First-principles data

r2SCAN+SOC gives cubic InPd₃ [Pm-3m, cubic] ((111)-plane biaxial strain: -1.5%) a near-Fermi-level density of states (DOS, window half-width ≈ 0.2 eV) of 0.708 states/eV per atom, an avg. Fermi velocity vF of 3.921 10⁵ m/s, a strain energy of 6.439 meV atom⁻¹ and a ⟨σ∥⟩ (tension positive) of -4.428 GPa.

PBE0 gives NiPdAg2O4 [P2/m] an average volume per atom of 13 Å^3/atom.

PET-MAD-S 1.6 (machine-learned potential) gives monoclinic WMoTa₁₀ [C2/m, monoclinic] ((001)-plane biaxial strain: -0.75%) a lowest optical phonon frequency at Γ (imaginary shown as negative) of 71.30 cm⁻¹.

r2SCAN+D3(BJ) gives rhombohedral GaInZn₃S₆ [R3m, rhombohedral] (remark: doubtful: the cells may differ in a second way, such as a distortion that only some of them made, so their differences needn't come from the stated change) a formation energy of -0.9 eV/atom.